First-principles data

OH/NH-covered β-Si$_3$N$_4$(0001), with 6.0 OH nm⁻² and 6.0 NH nm⁻², bis(ethylcyclopentadienyl)ruthenium adsorbed on a full inhibitor layer of (dimethylamino)trimethylsilane (bound by SiMe3(NMe2) + H* → SiC3H9* + C2H7N; 2.0 per nm²), 1.50 nm² supercell, gas pressure 10 Pa by transition-state theory on r²SCAN+rVV10 (remark: not checked against measurements; the slab has a lower form; with estimated vibrations) -> lg θ$_{eq}$ for molecular adsorption at 250 °C, with no reactions considered -9.0
clean Si(001)-2×1, reaction 2 P (top layer) → P2(g) + a dimer vacancy (desorption of a group V dimer) at the two atoms of one dimer (bare P and bare P), 2.36 nm² cell by rev-vdW-DF2//r²SCAN+rVV10 (remark: not checked against measurements; its electronic state is in doubt) -> ΔE to the non-interacting products (reaction energy) 4.71 eV